We ran r²SCAN on sternbergite (AgFe2S3) and found that its vibrational free energy (50 K) is 37 meV/atom, its vibrational free energy (100 K) is 33 meV/atom, its vibrational free energy (200 K) is 14 meV/atom, its vibrational free energy (298 K) is -15 meV/atom, its vibrational free energy (600 K) is -144 meV/atom and its vibrational free energy (1000 K) is -375 meV/atom. When magnesiotaaffeite-2N'2S (Mg3BeAl8O16) is calculated with r²SCAN, the vibrational free energy (50 K) is 91 meV/atom, the vibrational free energy (100 K) is 91 meV/atom, the vibrational free energy (200 K) is 88 meV/atom, the vibrational free energy (298 K) is 79 meV/atom, the vibrational free energy (600 K) is 23 meV/atom and the vibrational free energy (1000 K) is -105 meV/atom. We ran r²SCAN on beta-Y2NCl3 (space group C2/m, No. 12) and found that its vibrational free energy (50 K) is 42 meV/atom, its vibrational free energy (100 K) is 39 meV/atom, its vibrational free energy (200 K) is 24 meV/atom, its vibrational free energy (298 K) is -1 meV/atom, its vibrational free energy (600 K) is -118 meV/atom and its vibrational free energy (1000 K) is -331 meV/atom. We ran r²SCAN on Y3O4Cl (space group Cmcm, No. 63) and found that its vibrational free energy (50 K) is 55 meV/atom, its vibrational free energy (100 K) is 53 meV/atom, its vibrational free energy (200 K) is 41 meV/atom, its vibrational free energy (298 K) is 21 meV/atom, its vibrational free energy (600 K) is -79 meV/atom and its vibrational free energy (1000 K) is -269 meV/atom. We ran r²SCAN on TlClO3 (space group R3m, No. 160) and found that its vibrational free energy (50 K) is 62 meV/atom, its vibrational free energy (100 K) is 56 meV/atom, its vibrational free energy (200 K) is 34 meV/atom, its vibrational free energy (298 K) is 4 meV/atom, its vibrational free energy (600 K) is -123 meV/atom and its vibrational free energy (1000 K) is -345 meV/atom. We ran r²SCAN on CdZnSeS (space group P3m1, No. 156) and found that its vibrational free energy (50 K) is 29 meV/atom, its vibrational free energy (100 K) is 24 meV/atom, its vibrational free energy (200 K) is 2 meV/atom, its vibrational free energy (298 K) is -30 meV/atom, its vibrational free energy (600 K) is -173 meV/atom and its vibrational free energy (1000 K) is -422 meV/atom. When V6C5 (space group P3112, No. 151) is calculated with r²SCAN, the vibrational free energy (50 K) is 85 meV/atom, the vibrational free energy (100 K) is 84 meV/atom, the vibrational free energy (200 K) is 80 meV/atom, the vibrational free energy (298 K) is 69 meV/atom, the vibrational free energy (600 K) is 5 meV/atom and the vibrational free energy (1000 K) is -133 meV/atom. When Mg2SeBr2 (space group R-3m, No. 166) is calculated with r²SCAN+rVV10, the vibrational free energy (50 K) is 29 meV/atom, the vibrational free energy (100 K) is 25 meV/atom, the vibrational free energy (200 K) is 4 meV/atom, the vibrational free energy (298 K) is -27 meV/atom, the vibrational free energy (600 K) is -167 meV/atom and the vibrational free energy (1000 K) is -411 meV/atom. We ran r²SCAN on Zr4GaC2 (space group Cmcm) and found that its vibrational free energy (50 K) is 50 meV/atom, its vibrational free energy (100 K) is 48 meV/atom, its vibrational free energy (200 K) is 36 meV/atom, its vibrational free energy (298 K) is 16 meV/atom, its vibrational free energy (600 K) is -88 meV/atom and its vibrational free energy (1000 K) is -282 meV/atom. We ran r²SCAN on NASICON-type CaZr4(PO4)6 and found that its vibrational free energy (50 K) is 90 meV/atom, its vibrational free energy (100 K) is 89 meV/atom, its vibrational free energy (200 K) is 80 meV/atom, its vibrational free energy (298 K) is 65 meV/atom, its vibrational free energy (600 K) is -11 meV/atom and its vibrational free energy (1000 K) is -164 meV/atom. When Ba3ZnTiWO9 (space group P63mc, No. 186) is calculated with r²SCAN, the vibrational free energy (50 K) is 56 meV/atom, the vibrational free energy (100 K) is 54 meV/atom, the vibrational free energy (200 K) is 41 meV/atom, the vibrational free energy (298 K) is 20 meV/atom, the vibrational free energy (600 K) is -84 meV/atom and the vibrational free energy (1000 K) is -277 meV/atom. We ran r²SCAN on L12 Pt3Ag (space group Pm-3m) and found that its vibrational free energy (50 K) is 22 meV/atom, its vibrational free energy (100 K) is 16 meV/atom, its vibrational free energy (200 K) is -9 meV/atom, its vibrational free energy (298 K) is -46 meV/atom, its vibrational free energy (600 K) is -204 meV/atom and its vibrational free energy (1000 K) is -472 meV/atom.